Computed values

At the PET-OMat-S (machine-learned potential) level, Bi2Mg2Ba [P-3m1] (uniaxial strain ∥ [0001]: +1.2%) shows a lowest optical phonon frequency at Γ (imaginary shown as negative) of 46.84 cm⁻¹.
At the DFT-PBEsol level, cubic AlSb (uniaxial strain ∥ [111]: -0.5%) (remark: doubtful: the k-points may have missed a band edge, or a crossing of bands) shows a me* of 0.34 mₑ. Measurements on unstrained AlSb (zincblende, F-43m) find an electron mass of 0.39 m_e.